Computed values

1. FePt6Zn in P4/mmm: DFT (PBEsol) magnetic moment 0.5 μ_B/atom
2. MgNi8 in I4/mmm, spins ferromagnetic: DFT (PBEsol) magnetic moment 0.4 μ_B/atom
3. Cd2Ru3O8 in C2/m: r2SCAN meta-GGA magnetic moment 0.3 μ_B/atom
4. BaVSe2H in P4/mmm: AM05 (remark: not the ground state) magnetic moment 0.0 μ_B/atom
5. Rh4Au2Ni5 in P-1: DFT-LDA magnetic moment 0.2 μ_B/atom
6. TiVO3 in Pm-3m: r2SCAN meta-GGA (remark: not the ground state) magnetic moment 0.6 μ_B/atom
7. TaFeNi2 in P4/mmm: BLYP magnetic moment 0.2 μ_B/atom
8. Fe2Ni9Ge in P4/mmm: PBEsol+SOC magnetic moment 0.8 μ_B/atom
9. CuAlF6 in P-3: r2SCAN meta-GGA (remark: doubtful) magnetic moment 0.1 μ_B/atom
10. Mn2SSe in I41/amd: DFT (PBEsol) (remark: not the ground state) magnetic moment 2.1 μ_B/atom
11. Co2Pt2Cu3 in I4mm: r2SCAN meta-GGA magnetic moment 0.6 μ_B/atom
12. Nd2CuO4 in I4/mmm, in the Dy2CuO4 lattice: N12 magnetic moment 0.8 μ_B/atom